Computed values

| Crystal | Space group | observed | Theory | Remark | Result |
|---|---|---|---|---|---|
| AsFe32S23Se8 | Cm | - | r²SCAN | - | maximum local moment m_max 3.06 μ_B; magnetisation μ_0M 0.00 T; magnitude of the spin polarization at the Fermi level 3 % |
| L12 TiCo3 | Pm-3m | - | r²SCAN | - | maximum local moment m_max 1.33 μ_B; magnetisation μ_0M 0.71 T; magnitude of the spin polarization at the Fermi level 93 % |
| Ca2LaSe | P4/nmm | - | r²SCAN | the magnetic order is undecided | maximum local moment m_max 0.09 μ_B; magnetisation μ_0M 0.00 T; magnitude of the spin polarization at the Fermi level 0.00 %; min(E_non-FM) − E_FM -6 meV per magnetic atom |
| Ga2NbO5 | P21/m | - | r²SCAN | the magnetic order is undecided | maximum local moment m_max 0.45 μ_B; magnetisation μ_0M 0.12 T; magnitude of the spin polarization at the Fermi level 80 % |
| AgFeNiO5Sn | Cmc21 | - | r²SCAN+U | - | maximum local moment m_max 3.81 μ_B; magnetisation μ_0M 0.00 T; min(E_non-FM) − E_FM -58 meV per magnetic atom |
| C2Sc5 | R-3m | - | r²SCAN | the magnetic order is undecided | maximum local moment m_max 0.49 μ_B; magnetisation μ_0M 0.09 T; magnitude of the spin polarization at the Fermi level 27 %; min(E_non-FM) − E_FM 1 meV per magnetic atom |
| fcc Fe | - | ordered moment 0.7 μB (γ, for Fe, neutron diffraction); Fe (fcc, Fm-3m): saturation moment per atom 2.5 μB (film, metastable fcc, epitaxial, high-spin, lattice constant 3.65 A) | r²SCAN | - | maximum local moment m_max 2.93 μ_B; magnetisation μ_0M 2.70 T; magnitude of the spin polarization at the Fermi level 65 %; min(E_non-FM) − E_FM 296 meV per magnetic atom |
| CMn7 | Pmm2 | - | r²SCAN | the magnetic order is undecided | maximum local moment m_max 4.31 μ_B; magnetisation μ_0M 0.47 T; magnitude of the spin polarization at the Fermi level 0.00 %; min(E_non-FM) − E_FM -199 meV per magnetic atom |
| Co2Rh5Zr | P4/mmm | - | r²SCAN | - | maximum local moment m_max 2.30 μ_B; magnetisation μ_0M 0.00 T; magnitude of the spin polarization at the Fermi level 0.00 %; min(E_non-FM) − E_FM -35.7 meV per magnetic atom |
| AgAl2Fe | P4/nmm | - | r²SCAN | - | maximum local moment m_max 1.08 μ_B; magnetisation μ_0M 0.00 T; magnitude of the spin polarization at the Fermi level 0.00 %; min(E_non-FM) − E_FM -34 meV per magnetic atom |
| Mn5Sc2 | P1 | - | r²SCAN | - | maximum local moment m_max 3.79 μ_B; magnetisation μ_0M 0.00 T; magnitude of the spin polarization at the Fermi level 0.00 %; min(E_non-FM) − E_FM -197 meV per magnetic atom |
| Co2PdS4 | Imma | - | r²SCAN | - | maximum local moment m_max 1.83 μ_B; magnetisation μ_0M 0.00 T; magnitude of the spin polarization at the Fermi level 0.00 %; min(E_non-FM) − E_FM -38 meV per magnetic atom |
| InO4Os | I41md | - | r²SCAN | - | maximum local moment m_max 1.16 μ_B; magnetisation μ_0M 0.00 T; min(E_non-FM) − E_FM -228 meV per magnetic atom |
| As2CrVZr2 | Immm | - | r²SCAN | - | maximum local moment m_max 2.66 μ_B; magnetisation μ_0M 0.11 T; magnitude of the spin polarization at the Fermi level 14 % |
| Y3Fe4B4H2 | I4/mmm | - | r²SCAN | - | maximum local moment m_max 1.68 μ_B; magnetisation μ_0M 0.00 T; magnitude of the spin polarization at the Fermi level 0.00 %; min(E_non-FM) − E_FM -4 meV per magnetic atom |
| Au2Co3O6 | P-3m1 | - | r²SCAN+U | - | maximum local moment m_max 0.20 μ_B; magnetisation μ_0M 0.04 T; magnitude of the spin polarization at the Fermi level 8 %; min(E_non-FM) − E_FM 7.3 meV per magnetic atom |